First-principles data

Compound & Symmetry & Method & ΔE$_f$ [eV atom⁻¹] \\
\hline
Zn₃SSeTe & P3m1 & PET-OMAD-S+D3(BJ) (machine-learned potential) & -0.55 \\